Q: What does PBEsol+D3(BJ) give for monoclinic CsLiCd3O4(010) surface (space group No. 8) (7.5 Å film)?
A: The E_vac − E_CBM is 3.50 eV.

Task: estimate the TM result for monoclinic Al5P4As(010) surface (space group No. 8) (7.8 Å film).
Answer: E_vac − E_CBM 4.32 eV

Q: What does HSE12s give for a nanosheet of monoclinic uranyl metaborate (UB2O6) (space group No. 15) (1 layer)?
A: The E_vac − E_CBM is 4.02 eV.

Task: estimate the rMS-RPBEl result for a nanosheet of rhombohedral tin arsenide (SnAs) (space group No. 160) (2 layers).
Answer: E_vac − E_CBM 4.16 eV

Q: What does HSE give for a (100)-oriented film of MgCdZn4O6 (about 13 Å thick ({001} on the underlying tetragonal axes))?
A: The E_vac − E_CBM is 3.88 eV.

Task: estimate the GGA-PBEsol result for trigonal Cs2SiH6(11-20) surface (space group No. 164) (5.7 Å film).
Answer: E_vac − E_CBM 1.77 eV

Q: What does r²SCAN+D3(BJ) give for tetragonal CsO4Br(001) surface (space group No. 141) (7.4 Å film)?
A: The E_vac − E_CBM is 3.11 eV.

Q: What does LDA give for the (100) surface of Al5NP3As (space group Imm2) (3.8 Å film)?
A: The E_vac − E_CBM is 4.23 eV.